Calculated properties

crystal; symmetry; method; result
MgCdSe2; P-4m2, No. 115; PBEsol; "modulus of rigidity (Hill average) 15.12 GPa; Hill Young's modulus E_H 41.22 GPa; elastic constant C11 76.12 GPa; elastic constant C12 31.63 GPa; elastic constant C13 44.16 GPa"
YAu3As2; C2/m, No. 12; PET-OMAD-S (machine-learned potential); "modulus of rigidity (Hill average) 20.89 GPa; Hill Young's modulus E_H 58.24 GPa; VRH Poisson's ratio 0.394; isotropic aggregate V_P 3.205 km/s; polycrystalline transverse sound velocity 1.341 km/s; θ_D from elastic constants 167.0 K"